MACE-MPA-0+D3(BJ) (machine-learned potential) predicts that triclinic BiSb3P4S4 [#1] (remark: doubtful: it relaxed to a cell whose proportions differ from the given one's by over 8%) has an E_f of -0.08 eV atom⁻¹.